HSE06 on r2SCAN geometries run on a-InGaZnO4 (cooling rate 3 K/ps), H atom (of a hydroxyl; nearest O at 1.002 and 1.51 Å; its O has In at 2.13 Å (which has 6 O), Zn at 2.29 Å (5 O), In at 2.35 Å (6 O)) at interstitial H (charge -1; as a hydroxyl; nearest metals Ga at 2.4 Å, Zn at 2.6 Å, Ga at 2.6 Å, In at 2.7 Å and In at 2.9 Å) (remark: such values missed their lab check, which had only other elements; a learned potential made the glass; metals trap two of the electrons, and in HSE06 such forms are almost never as stable as charge +1; includes a lasting rearrangement of the glass) finished: quadrupole coupling C_Q of ²H = 0.180 MHz, field-gradient asymmetry η = 0.04
r²SCAN run on amorphous In-Ga oxide (In:Ga = 3:1), H atom (of a hydroxyl; nearest O at 0.992 and 1.80 Å; its O has In at 2.19 Å (which has 6 O), In at 2.29 Å (6 O), In at 2.33 Å (6 O)) at interstitial H (charge +1; as a hydroxyl; nearest metals In at 2.7 Å, In at 2.8 Å, In at 2.8 Å, In at 3.0 Å and In at 3.0 Å) (remark: such values missed their lab check, which had only other elements; a learned potential made the glass; includes a lasting rearrangement of the glass) finished: quadrupole coupling C_Q of ²H = 0.213 MHz, field-gradient asymmetry η = 0.01
r²SCAN run on a-In–Ga–Zn–O with cation ratio In:Ga:Zn = 5:1:6, H atom (neighbours Ga at 1.83 Å (which has 4 O), In at 1.87 Å (4 O), Zn at 2.03 Å (4 O); nearest O at 2.40 and 2.62 Å) at an O vacancy holding one H (charge +1; as H on metal; the missing O was bonded to 1 In, 1 Ga and 2 Zn; nearest metals Ga at 1.8 Å, Zn at 2.0 Å, In at 2.1 Å, Zn at 2.7 Å and Zn at 3.0 Å) (remark: such values missed their lab check, which had only other elements; a learned potential made the glass) finished: quadrupole coupling C_Q of ²H = 0.050 MHz, field-gradient asymmetry η = 0.53
HSE06 on r2SCAN geometries run on a-In–Ga–Zn–O with cation ratio In:Ga:Zn = 4:2:3, H atom (neighbours In at 1.91 Å (which has 5 O), In at 2.23 Å (5 O), In at 2.27 Å (5 O); nearest O at 2.57 and 2.59 Å) at an O vacancy holding one H (charge -1; as H on metal; the missing O was bonded to 3 In and 1 Zn; nearest metals In at 2.2 Å, In at 2.2 Å, Zn at 2.3 Å, In at 2.3 Å and Ga at 3.2 Å) (remark: such values missed their lab check, which had only other elements; a learned potential made the glass; it may ionize in a larger cell; metals trap two of the electrons, and in HSE06 such forms are almost never as stable as charge +1) finished: quadrupole coupling C_Q of ²H = 0.027 MHz, field-gradient asymmetry η = 0.25
r²SCAN run on a-In–Ga–Zn–O with cation ratio In:Ga:Zn = 1:3:6, H atom (of a hydroxyl; nearest O at 0.974 and 2.01 Å; its O has Zn at 2.04 Å (which has 5 O), Zn at 2.05 Å (4 O), Ga at 2.11 Å (5 O)) at interstitial H (charge -1; as a hydroxyl; nearest metals Zn at 2.5 Å, Zn at 2.6 Å, Zn at 2.7 Å, Ga at 2.8 Å and Ga at 2.8 Å) (remark: such values missed their lab check, which had only other elements; a learned potential made the glass; metals trap two of the electrons, and in HSE06 such forms are almost never as stable as charge +1) finished: quadrupole coupling C_Q of ²H = 0.271 MHz, field-gradient asymmetry η = 0.02
HSE06 on r2SCAN geometries run on Ga2O3 in the amorphous state, H atom (of a hydroxyl; nearest O at 0.972 and 2.12 Å; its O has Ga at 1.92 Å (which has 5 O), Ga at 1.99 Å (6 O)) at interstitial H (charge -1; as a hydroxyl; nearest metals Ga at 2.3 Å, Ga at 2.5 Å, Ga at 2.6 Å, Ga at 2.9 Å and Ga at 3.2 Å) (remark: such values missed their lab check, which had only other elements; a learned potential made the glass; metals trap two of the electrons, and in HSE06 such forms are almost never as stable as charge +1; includes a lasting rearrangement of the glass) finished: quadrupole coupling C_Q of ²H = 0.277 MHz, field-gradient asymmetry η = 0.06
HSE06 on r2SCAN geometries run on a-In–Ga–Zn–O with cation ratio In:Ga:Zn = 1:3:2, H atom (neighbours Zn at 1.58 Å (which has 4 O); nearest O at 2.56 and 2.56 Å) at interstitial H (charge -1; as H on metal; nearest metals Zn at 1.6 Å, Ga at 2.2 Å, Zn at 2.7 Å, Ga at 2.9 Å and In at 3.0 Å) (remark: such values missed their lab check, which had only other elements; a learned potential made the glass; usually not the lowest form at this charge) finished: quadrupole coupling C_Q of ²H = 0.071 MHz, field-gradient asymmetry η = 0.07
r²SCAN run on a-In–Ga–Zn–O with cation ratio In:Ga:Zn = 3:1:2, H atom (of a hydroxyl; nearest O at 0.970 and 2.47 Å; its O has Zn at 2.02 Å (which has 4 O), In at 2.13 Å (5 O), In at 2.38 Å (5 O)) at interstitial H (charge +1; as a hydroxyl; nearest metals Zn at 2.5 Å, In at 2.5 Å, Zn at 2.7 Å, In at 2.8 Å and Ga at 3.5 Å) (remark: such values missed their lab check, which had only other elements; a learned potential made the glass; includes a lasting rearrangement of the glass) finished: quadrupole coupling C_Q of ²H = 0.287 MHz, field-gradient asymmetry η = 0.05
r²SCAN run on amorphous In-Ga-Zn oxide (In:Ga:Zn = 2:1:1), H atom (of a hydroxyl; nearest O at 0.997 and 1.73 Å; its O has Zn at 2.06 Å (which has 5 O), Ga at 2.08 Å (5 O), In at 2.12 Å (6 O)) at interstitial H (charge +1; as a hydroxyl; nearest metals Zn at 2.5 Å, Ga at 2.5 Å, In at 2.6 Å, Ga at 2.7 Å and In at 2.8 Å) (remark: such values missed their lab check, which had only other elements; a learned potential made the glass) finished: quadrupole coupling C_Q of ²H = 0.200 MHz, field-gradient asymmetry η = 0.02
r²SCAN run on a-In–Ga–Zn–O with cation ratio In:Ga:Zn = 2:1:2, H atom (neighbours In at 1.83 Å (which has 4 O), In at 2.10 Å (4 O); nearest O at 2.75 and 2.87 Å) at an O vacancy holding one H (charge +1; as H on metal; the missing O was bonded to 3 In; nearest metals In at 2.1 Å, In at 2.1 Å, In at 2.6 Å, In at 3.3 Å and Zn at 3.5 Å) (remark: such values missed their lab check, which had only other elements; a learned potential made the glass) finished: quadrupole coupling C_Q of ²H = 0.055 MHz, field-gradient asymmetry η = 0.17
LAK on r2SCAN geometries run on a-In–Ga–Zn–O with cation ratio In:Ga:Zn = 1:1:4, H atom (neighbours In at 1.77 Å (which has 5 O); nearest O at 2.45 and 2.72 Å) at interstitial H (charge -1; as H on metal; nearest metals In at 1.8 Å, Ga at 2.4 Å, Zn at 2.6 Å, Zn at 2.7 Å and Ga at 3.3 Å) (remark: such values missed their lab check, which had only other elements; a learned potential made the glass; usually not the lowest form at this charge) finished: quadrupole coupling C_Q of ²H = 0.052 MHz, field-gradient asymmetry η = 0.11
LAK on r2SCAN geometries run on amorphous Ga-Zn oxide (Ga:Zn = 1:5), H atom (neighbours Ga at 1.61 Å (which has 3 O), Zn at 1.96 Å (4 O); nearest O at 2.46 and 2.60 Å) at interstitial H (charge -1; as H on metal; nearest metals Ga at 1.6 Å, Zn at 2.0 Å, Zn at 2.8 Å, Zn at 2.9 Å and Zn at 3.1 Å) (remark: such values missed their lab check, which had only other elements; a learned potential made the glass; usually not the lowest form at this charge; includes a lasting rearrangement of the glass) finished: quadrupole coupling C_Q of ²H = 0.077 MHz, field-gradient asymmetry η = 0.06
LAK on r2SCAN geometries run on a-In–Ga–Zn–O with cation ratio In:Ga:Zn = 2:2:1, H atom (of a hydroxyl; nearest O at 0.986 and 1.78 Å; its O has In at 2.08 Å (which has 5 O), In at 2.26 Å (6 O), In at 2.59 Å (5 O)) at interstitial H (charge -1; as a hydroxyl; nearest metals In at 2.6 Å, In at 2.6 Å, In at 2.7 Å, Ga at 2.8 Å and In at 2.8 Å) (remark: such values missed their lab check, which had only other elements; a learned potential made the glass; it may ionize in a larger cell; metals trap two of the electrons, and in HSE06 such forms are almost never as stable as charge +1) finished: quadrupole coupling C_Q of ²H = 0.227 MHz, field-gradient asymmetry η = 0.06
HSE06 on r2SCAN geometries run on amorphous oxide of In and Ga in the atomic ratio 1:1, H atom (neighbours Ga at 1.66 Å (which has 3 O), In at 2.08 Å (5 O); nearest O at 2.67 and 2.81 Å) at an O vacancy holding one H (charge -1; as H on metal; the missing O was bonded to 1 In and 2 Ga; nearest metals Ga at 1.9 Å, Ga at 2.1 Å, In at 2.2 Å, In at 3.5 Å and Ga at 3.7 Å) (remark: such values missed their lab check, which had only other elements; a learned potential made the glass; metals trap two of the electrons, and in HSE06 such forms are almost never as stable as charge +1) finished: quadrupole coupling C_Q of ²H = 0.073 MHz, field-gradient asymmetry η = 0.12
LAK on r2SCAN geometries run on amorphous In-Ga-Zn oxide (In:Ga:Zn = 10:1:1), H atom (neighbours In at 1.89 Å (which has 4 O), In at 1.93 Å (5 O); nearest O at 2.55 and 2.57 Å; H at 2.07 Å) at an O vacancy holding two H (charge 0; as two H on metals; the missing O was bonded to 2 In, 1 Ga and 1 Zn; nearest metals Ga at 2.2 Å, Zn at 2.2 Å, In at 2.2 Å, In at 2.3 Å and In at 3.6 Å) (remark: such values missed their lab check, which had only other elements; a learned potential made the glass) finished: quadrupole coupling C_Q of ²H = 0.042 MHz, field-gradient asymmetry η = 0.64
HSE06 on r2SCAN geometries run on a-In–Ga–Zn–O with cation ratio In:Ga:Zn = 1:1:2, H atom (of a hydroxyl; nearest O at 0.983 and 2.06 Å; its O has Zn at 2.03 Å (which has 4 O), Zn at 2.11 Å (5 O), In at 2.18 Å (6 O)) at interstitial H (charge +1; as a hydroxyl; nearest metals In at 2.5 Å, Zn at 2.5 Å, Zn at 2.5 Å, Ga at 2.9 Å and In at 3.2 Å) (remark: such values missed their lab check, which had only other elements; a learned potential made the glass) finished: quadrupole coupling C_Q of ²H = 0.246 MHz, field-gradient asymmetry η = 0.05
HSE06 on r2SCAN geometries run on amorphous In-Zn oxide (In:Zn = 1:1), H atom (neighbours In at 1.95 Å (which has 4 O), In at 1.96 Å (5 O); nearest O at 2.40 and 2.50 Å) at interstitial H (charge -1; as H on metal; nearest metals In at 2.0 Å, In at 2.0 Å, Zn at 2.8 Å, In at 2.9 Å and In at 3.8 Å) (remark: such values missed their lab check, which had only other elements; a learned potential made the glass; usually not the lowest form at this charge; the sign means little, as η is near 1) finished: quadrupole coupling C_Q of ²H = -0.030 MHz, field-gradient asymmetry η = 0.99
r²SCAN run on amorphous In-Ga-Zn oxide (In:Ga:Zn = 4:1:1), H atom (of a hydroxyl; nearest O at 0.973 and 2.50 Å; its O has In at 2.12 Å (which has 6 O), Zn at 2.13 Å (5 O), In at 2.31 Å (6 O)) at interstitial H (charge -1; as a hydroxyl; nearest metals In at 2.5 Å, Zn at 2.6 Å, In at 2.7 Å, In at 2.7 Å and In at 3.0 Å) (remark: such values missed their lab check, which had only other elements; a learned potential made the glass; it may ionize in a larger cell; metals trap two of the electrons, and in HSE06 such forms are almost never as stable as charge +1) finished: quadrupole coupling C_Q of ²H = 0.276 MHz, field-gradient asymmetry η = 0.04
LAK on r2SCAN geometries run on a-In–Ga–Zn–O with cation ratio In:Ga:Zn = 5:1:3, H atom (neighbours Zn at 1.74 Å (which has 3 O), In at 1.89 Å (5 O); nearest O at 2.59 and 2.61 Å) at an O vacancy holding two H (charge 0; as two H on metals; the missing O was bonded to 3 In and 1 Zn; nearest metals In at 2.0 Å, In at 2.5 Å, Zn at 2.5 Å, In at 2.7 Å and In at 2.8 Å) (remark: such values missed their lab check, which had only other elements; a learned potential made the glass; includes a lasting rearrangement of the glass) finished: quadrupole coupling C_Q of ²H = 0.052 MHz, field-gradient asymmetry η = 0.41
HSE06 on r2SCAN geometries run on amorphous Ga-Zn oxide (Ga:Zn = 5:1), H atom (of a hydroxyl; nearest O at 0.974 and 2.15 Å; its O has Ga at 1.92 Å (which has 4 O), Ga at 2.17 Å (4 O)) at interstitial H (charge -1; as a hydroxyl; nearest metals Ga at 2.3 Å, Zn at 2.4 Å, Ga at 2.5 Å, Ga at 2.6 Å and Ga at 2.7 Å) (remark: such values missed their lab check, which had only other elements; a learned potential made the glass; metals trap two of the electrons, and in HSE06 such forms are almost never as stable as charge +1; includes a lasting rearrangement of the glass) finished: quadrupole coupling C_Q of ²H = 0.274 MHz, field-gradient asymmetry η = 0.06
r²SCAN run on amorphous oxide of In and Zn in the atomic ratio 1:3, H atom (of a hydroxyl; nearest O at 1.030 and 1.49 Å; its O has Zn at 1.95 Å (which has 4 O), Zn at 1.98 Å (4 O), In at 2.28 Å (4 O)) at interstitial H (charge -1; as a hydroxyl; nearest metals Zn at 2.3 Å, Zn at 2.3 Å, Zn at 2.4 Å, Zn at 2.5 Å and Zn at 2.7 Å) (remark: such values missed their lab check, which had only other elements; a learned potential made the glass; it may ionize in a larger cell; metals trap two of the electrons, and in HSE06 such forms are almost never as stable as charge +1; includes a lasting rearrangement of the glass) finished: quadrupole coupling C_Q of ²H = 0.133 MHz, field-gradient asymmetry η = 0.10
HSE06 on r2SCAN geometries run on In2O3 in the amorphous state, H atom (of a hydroxyl; nearest O at 0.973 and 2.15 Å; its O has In at 2.23 Å (which has 6 O), In at 2.26 Å (6 O), In at 2.29 Å (6 O)) at interstitial H (charge -1; as a hydroxyl; nearest metals In at 2.7 Å, In at 2.9 Å, In at 2.9 Å, In at 3.0 Å and In at 3.2 Å) (remark: such values missed their lab check, which had only other elements; a learned potential made the glass; the structure isn't a minimum in HSE06; it may ionize in a larger cell; metals trap two of the electrons, and in HSE06 such forms are almost never as stable as charge +1; includes a lasting rearrangement of the glass) finished: quadrupole coupling C_Q of ²H = 0.279 MHz, field-gradient asymmetry η = 0.03
LAK on r2SCAN geometries run on amorphous oxide of In and Zn in the atomic ratio 1:5, H atom (neighbours Zn at 1.64 Å (which has 4 O), Zn at 1.66 Å (3 O); nearest O at 2.38 and 2.42 Å) at interstitial H (charge -1; as H on metal; nearest metals Zn at 1.6 Å, Zn at 1.7 Å, Zn at 2.7 Å, Zn at 2.7 Å and Zn at 2.8 Å) (remark: such values missed their lab check, which had only other elements; a learned potential made the glass; usually not the lowest form at this charge; the sign means little, as η is near 1) finished: quadrupole coupling C_Q of ²H = 0.048 MHz, field-gradient asymmetry η = 0.95